First-principles data

compound, space group, system, functional, remark, top optical phonon [cm⁻¹]
GeS, -, "sheet, +0.5% biaxial strain in its plane", GGA-PBE, doubtful: it relaxed to a cell whose proportions differ from the given one's by over 8%; without LO-TO splitting, 337
Al₂NP, "P3m1, No. 156", -, GGA-PBEsol, without LO-TO splitting, 645